DFT results

AlFeZn4O7 (space group P2/m) was studied in r²SCAN+U, where its volume equals 16.9 Å³/atom.
In the lab, MoB (phase not stated) shows a density of 8.65 g/cm³ (293 K). MoB (space group Pnma) was studied in r²SCAN, where its density equals 8.57 g/cm³, its energy above competing phases equals 41 meV/atom, its cohesive energy equals 6.38 eV/atom and its states at Fermi level equals 0.52 per eV per atom.